An Ag-on-Ge substitution ($\mathrm{Ag_{Ge}}$) in WGe$_2$ (tungsten germanide) (space group No. 139) (1 in every 18 substituted) was studied in DFT-r2SCAN, where its near-Fermi-level density of states (DOS, window half-width ≈ 0.4 eV) equals 0.315 states/eV per atom. A neutral N interstitial ($\mathrm{N_{i}}$) in Mg$_2$Ir$_3$Zn$_3$ intermetallic (space group No. 38) (24-atom supercell) was studied in r2SCAN+SOC, where its near-Fermi-level density of states (DOS, window half-width ≈ 0.4 eV) equals 0.471 states/eV per atom. Within r2SCAN+rVV10, a neutral La vacancy (15-fold site) in La3Pt3Ge (space group P-1) (28-atom cell) is found to have a near-Fermi-level density of states (DOS, window half-width ≈ 0.4 eV) of 0.702 states/eV per atom. Within DFT-r2SCAN, the neutral Ag self-interstitial ($\mathrm{Ag_{i}}$) in Ca$_2$Pd$_3$AgAs$_4$ (calcium palladium silver arsenide) (space group No. 115) (40-atom supercell) is found to have a near-Fermi-level density of states (DOS, window half-width ≈ 0.4 eV) of 0.335 states/eV per atom. Ge$_6$Si$_5$C (space group No. 6) was studied in SG4, where its near-Fermi-level density of states (DOS, window half-width ≈ 0.4 eV) equals 0.080 states/eV per atom. rock-salt LuSe (space group Fm-3m) was studied in DFT-HSE06, where its near-Fermi-level density of states (DOS, window half-width ≈ 0.4 eV) equals 0.370 states/eV per atom. Sr$_4$SnP (strontium tin phosphide) (space group No. 123) was studied in DFT-HSE06, where its near-Fermi-level density of states (DOS, window half-width ≈ 0.4 eV) equals 0.354 states/eV per atom. An Ag-on-Ru substitution ($\mathrm{Ag_{Ru}}$) (site 3 of 4) in Ru$_7$Rh$_2$Pt intermetallic (space group No. 187) (with 4.76% silver) was studied in MGGAC, where its near-Fermi-level density of states (DOS, window half-width ≈ 0.4 eV) equals 1.026 states/eV per atom. Within DFT-HSE06, an Y-on-Ta substitution ($\mathrm{Y_{Ta}}$) in Ta$_2$N (tantalum nitride) (space group No. 162) (1 in every 18 substituted) is found to have a near-Fermi-level density of states (DOS, window half-width ≈ 0.4 eV) of 0.226 states/eV per atom. Within DFT (LDA), a La-on-Y substitution ($\mathrm{La_{Y}}$) in YSc$_7$ intermetallic (space group No. 225) (1 in every 4 substituted) is found to have a near-Fermi-level density of states (DOS, window half-width ≈ 0.4 eV) of 1.854 states/eV per atom. Within DFT-HSE06, Ga6AlSn (space group P4/mmm) (remark: doubtful) is found to have a near-Fermi-level density of states (DOS, window half-width ≈ 0.4 eV) of 0.421 states/eV per atom. Al$_2$C (aluminum carbide) (space group No. 194) was studied in rVV10, where its near-Fermi-level density of states (DOS, window half-width ≈ 0.4 eV) equals 0.051 states/eV per atom. Cr$_2$InSe$_4$ (chromium indium selenide) (space group No. 141) was studied in DFT-PBEsol, where its near-Fermi-level density of states (DOS, window half-width ≈ 0.4 eV) equals 0.374 states/eV per atom, its DOS spin polarization near E$_F$ equals 22.64 % and its largest local magnetic moment (spin contribution) equals 3.061 Bohr magnetons. Within DFT-PBEsol, Rh$_3$Co$_{13}$ intermetallic (space group No. 187) is found to have a near-Fermi-level density of states (DOS, window half-width ≈ 0.4 eV) of 1.181 states/eV per atom, a DOS spin polarization near E$_F$ of -34.21 % and a largest local magnetic moment (spin contribution) of 1.757 Bohr magnetons. AgCu$_6$Ge (silver copper germanide) (space group No. 38) was studied in DFT-r2SCAN, where its near-Fermi-level density of states (DOS, window half-width ≈ 0.4 eV) equals 0.263 states/eV per atom. Within DFT-PBEsol, ScCu2O4 (space group I41/a) is found to have a near-Fermi-level density of states (DOS, window half-width ≈ 0.4 eV) of 0.413 states/eV per atom, a DOS spin polarization near E$_F$ of 27.75 % and a largest local magnetic moment (spin contribution) of 0.227 Bohr magnetons.